Simulation summary

Compound  System  Theory  Remark  Segregation energy relative to the same defect in bulk MoSi2 (negative = favourable) [eV]
diffusion of the pair of substitutional C and a vacancy on Si sites along the coincidence interface of tetragonal MoSi2(110) with Ta-terminated WC-type TaN(0001)  near-coincidence 4:9 cell, rotated through 0.1°, TaN layer under 2.8% and 2.5% in-plane strain  r²SCAN  this method missed its lab check; an idealized interface; may be too low, as the bulk's cell is small  -3.44